Compound; Symmetry; System; Theory; Remark; Result; observed
ZrTiSe₂S₄; #6; -; GFN1-xTB (tight binding); doubtful: it relaxed to a cell whose proportions differ from the given one's by over 8%; "hole mass (harmonic mean over directions) 0.628 m_e; highest zone-centre vibration of the computed cell 515.1 cm⁻¹"; -
ZrMoSe3Te; P3m1; +0.5% biaxial strain in the (0001) plane; DFT-HSE06; -; computed band gap 0.00 eV; -
Na₄GaBr₅; #87; -; PET-OMat-S (machine-learned potential); -; volume 28.5 Å³ per atom; -
Ag₃Ge; #221; -; WC; -; "density of states within about 0.2 eV of the Fermi level 0.331 states/eV per atom; mean Fermi velocity 10.12 10⁵ m/s"; -
WGe₅C₆; #21; under 12 GPa pressure; DFT-HSE06; -; density of states within about 0.4 eV of the Fermi level 0.263 states/eV per atom; -
NaLaTe₂; #166; -; PBEsol+D3(BJ); -; lowest optical phonon at the zone centre (negative if imaginary) 97.24 cm⁻¹; -
V₃Cu; #223; -; r2SCAN+rVV10; -; magnetic moment 0.37 μB per atom; -
RbLiWO₄; #82; -; PET-OMAD-S (machine-learned potential); -; bulk modulus 20 GPa; -
AgAlSe2; P3m1; -; DSH; -; computed band gap 2.10 eV; AgAlSe2 (chalcopyrite, I-42d): band gap = 2.55 eV
zirconium germanate (ZrGeO₄); #65; uniaxial strain ε = -1.5% along [100]; PBEsol on HSE06 bands+SOC; -; "electron mobility at 300 K (mean over directions) 185.2 cm²/(V s); electron mobility at 300 K (along the stress) 185.0 cm²/(V s); electron mobility at 300 K (across the stress, on average) 185.3 cm²/(V s)"; -
LuZr₃In₂; #164; -; DFT-PBEsol; -; "density 8.389 g/cm³; mean distance to the nearest neighbour 2.961 Å; lattice constant a 5.041 Å; lattice constant c 6.101 Å; mean distance from the Lu site to its 14 nearest neighbours 3.267 Å"; -
KAgO2; C2/c; -; r2SCAN+D3(BJ); -; computed band gap 1.57 eV; -
Ge₄Si₃C; #156; -; DFT-PBEsol; -; formation energy 0.33 eV per atom; -
ZnGa₂SiN₄; #121; -; DFT (LDA); -; computed band gap 2.61 eV; -
ZrAgGa; #187; -; DFT-PBEsol; -; formation energy -0.39 eV per atom; -
NaIrS₂; #156; -; DFT-PBEsol; doubtful; static dielectric constant 11.6; -
ZnSeF; C2; +2.4% biaxial strain in the (001) plane; DFT-r2SCAN; -; volume 21.8 Å³ per atom; -
ZrTiSe3Te; P3m1; -; r2SCAN+rVV10; -; volume 25.3 Å³ per atom; -
CsRb3S2; P-4m2; -; SevenNet-l3i5+D3(BJ) (machine-learned potential); -; "elastic constant C44 4.02 GPa; Poisson's ratio (Hill average) 0.340; longitudinal speed of sound in a polycrystal 2.784 km/s; transverse speed of sound in a polycrystal 1.370 km/s; elastic Debye temperature 133.7 K"; -
In5As4Sb; I-4m2; -; PET-MAD-S 1.6 (machine-learned potential); without LO-TO splitting; highest zone-center phonon 223 cm⁻¹; -
NaGaAs; C2/m; at 6 GPa; DFT-HSE06; -; computed smallest direct gap 1.420 eV; -
NaLuPo₂; #166; -; DFT-PBEsol; -; formation energy -0.96 eV per atom; -
SiGe; #51; -; PBEsol on HSE06 bands+SOC; doubtful; "electron mobility at 300 K (mean over directions) 637.6 cm²/(V s); hole mobility at 300 K (mean over directions) 2575 cm²/(V s)"; -
MnVCo₆In₄; #12; -; GAM; doubtful; formation energy 0.07 eV per atom; -
Mo₂O₂IBr₃; #1; -; DFT-HSE06; -; spin polarisation near the Fermi level 21.84 %; -
HSbS₂; #12; ε_biax = +2.4% in the (010) plane, all other strains zero; rVV10; -; "energy relative to the unstrained cell 3.213 meV/atom; mean in-plane stress, positive in tension 0.897 GPa"; -
Sn₃Ge₂Si; #44; -; DFT-PBEsol; -; elastic Debye temperature 274.3 K; -
Mg₂VTaN₄; #10; -; SevenNet-0 (machine-learned potential); without LO-TO splitting; highest zone-center phonon 518 cm⁻¹; -
ZrSn₂S₆; #148; -; DFT-r2SCAN; -; computed smallest direct gap 1.226 eV; -
Y₂Zn₆Ga; #164; -; BEEF-vdW; -; density of states within about 0.2 eV of the Fermi level 0.590 states/eV per atom; -
double perovskite MgLa₂GeO₆; -; under 5 GPa pressure; GW (G0W0@HSE06); -; computed band gap 6.82 eV; -
MgLa₂InN; #123; -; DFT-r2SCAN; -; density of states within about 0.2 eV of the Fermi level 0.268 states/eV per atom; -